{"formula": "Cr diffusion along the coincident-site Cu(111)/Si3N4(0001) heterointerface (β-Si3N4)", "case": "periodic interface cell with 9:1 surface cells, 0° between the lattices, Si3N4 strain -0.3% × -0.3%", "xc": "r²SCAN", "remark": "this method missed its lab check; an idealized interface", "E(substitutional Cr) − E(most stable Cr state there) [eV]": 0.00, "E(Cr_Cu + V_Cu pair) − E(most stable Cr state there) [eV]": 0.63, "relative energy of the Cr interstitial or interstitialcy, referenced to the most stable Cr state there [eV]": 0.44}